DFT results

tetragonal Ti₂CN [P4/mmm], dilute Fe dopant by DFT (PBEsol) => solution energy of Fe on the Ti site 2.02 eV, enthalpy of solution of Fe substituting for Ti at the solubility limit 2.04 eV, misfit volume of substitutional iron on the titanium sublattice -3.5 Å³